## ScHf$_4$N$_5$ (R$\bar{3}$m, #166)
DFT-r2SCAN results
crystal density: 11.93 g/cm³
energy relative to the most stable decomposition products: 22 meV/atom
atomization energy per atom: 7.32 eV/atom
DOS(E$_F$): 0.28 per eV per atom